DFT-r2SCAN run on (011̄2) KNaSO₄ surface (space group P3̄m1, #164), top layer 2 O, then O, from the bulk band edges finished: valence band maximum below the vacuum level = 5.57 eV
r2SCAN+U run on (111) Mg₅NiO₆ surface (space group C2/m, #12), top layer Mg₂O₂, then MgNiO₂, from the bulk band edges finished: EA = 0.87 eV